Computed values

crystal, symmetry, functional, result
skutterudite NiSb3, -, DFT-r2SCAN, coherence length without defects in r2SCAN 1236 nm; London penetration depth without defects in r2SCAN 61 nm; product of λ and the phonons' mean square energy 93 meV²; logarithmic mean energy of the phonons that couple in r2SCAN 12.1 meV
Cs4Au7Sn2, "R-3m, No. 166", DFT-r2SCAN, coherence length without defects in r2SCAN 1434 nm; London penetration depth without defects in r2SCAN 102 nm; product of λ and the phonons' mean square energy in r2SCAN 32 meV²; logarithmic mean energy of the phonons that couple in r2SCAN 6.6 meV